DFT results

crystal	symmetry	functional	net magnetization [μ_B/atom]
rhombohedral Li₆LaSb₃	R3̄m, #166	r2SCAN+D4	0.00
tetragonal SrGa₂S₄	I4̄, #82	r2SCAN+rVV10	0.00